Within MACE-MPA-0 (machine-learned potential), orthorhombic HfSn3O8 [C222, orthorhombic] is found to have a cell volume per atom of 14.1 A^3/atom.